pristine monoclinic HfO2(001), surface Hf atom (bonded to 5 O, and to N of the adsorbate; 0.9 Å below the adsorbate-free surface's top heavy atom) beside intact adsorbed N2O, adsorbate coverage of 0.95 per nm² by r²SCAN+rVV10 (remark: the surface is metastable, as it has a lower form) -> length of the shortest hafnium–oxygen bond 1.93 Å, distance from Hf to its farthest bonded O neighbor 2.24 Å, Hf–N(ads) bond length 2.55 Å